Simulation summary

According to r2SCAN molecular dynamics, a primary knock-on gallium atom in cubic GaSb (space group F-43m, No. 216) (struck atom coordinated to 4 Sb, 144 atoms per cell, 0 K, momentum transfer along [1 1 0.17], 28° off the direction to a bonded atom, Ga lying 4.3 Å downrange at a lateral offset of 0.5 Å) has a maximum PKA displacement at a recoil energy of 6.91 eV of 2.91 Å, a maximum PKA displacement at a recoil energy of 8.29 eV of 3.19 Å, a maximum PKA displacement at a recoil energy of 9.95 eV of 3.53 Å, a maximum PKA displacement at a recoil energy of 10.9 eV of 4.01 Å and a maximum PKA displacement at a recoil energy of 11.9 eV of 5.50 Å.